Simulation summary

* the reaction Ir(CH2CHCH2)(CO)3* → Ir(CO)3* + CH2CHCH2* on Ir(211) precovered with 7.7 NH per nm², 1.82 nm² cell: rev-vdW-DF2 (remark: the barrier may be far too high, as the path may not begin at the reactant's lowest pose) Ir-C distance in the transition state (breaking bond) 2.53 Å, magnitude of the transition state's imaginary frequency (rigid slab) 105 cm-1, net Bader charge on the adsorbate in the transition state -0.79 e, zero-point correction to the forward barrier -0.04 eV